First-principles data

## interstitial N at the Σ5 (310)[001] symmetric tilt grain boundary in θ-CuAl2, one solute atom per 0.91 nm²
r²SCAN results
remark: not checked against measurements
segregation energy for the energetically preferred site, interstitial solute in bulk CuAl2 as reference (negative = stable segregation): -0.18 eV

## interstitial C at the coincidence interface of Al-terminated θ-CuAl2(001) with two sheets of graphene, one solute atom per 1.08 nm², matched at 3:20 surface cells, rotated by 15°, graphene strained by 3.5% and -0.4%
r2SCAN+rVV10 results
remark: not checked against measurements; an idealized interface, with no sites tried inside the graphene
segregation energy for the energetically preferred site, interstitial solute in bulk CuAl2 as reference (negative = stable segregation): 0.07 eV

## interstitial C at the metastable form of the coincidence interface of Al-terminated θ-CuAl2(001) with Ta-terminated WC-type TaN(0001), one solute atom per 1.08 nm², matched at 3:15 surface cells, rotated by 15°, TaN strained by 0.1% and -3.7%
RPBE results
remark: not checked against measurements; an idealized interface, with no sites tried inside the TaN; the clean interface may be only metastable
segregation energy for the energetically preferred site, interstitial solute in bulk CuAl2 as reference (negative = stable segregation): -0.38 eV